Simulation summary

r2SCAN gives ScTiP in Pnma a Ti quadrupolar coupling magnitude of 6.30 MHz, a highest ν_NQR(Ti) of 1.30 MHz, an EFG V_zz (P) of 1.67 ×10²¹ V/m² and an EFG asymmetry parameter η at the P site of 0.24.

r2SCAN+SOC gives RbNbOI4 in C2 a spin splitting of the valence band of 59 meV, a spin-splitting parameter α of the valence band of 0.71 eV Å, an energy separation of the spin-split conduction bands of 11 meV and a conduction-band spin-splitting constant α of 0.10 eV Å.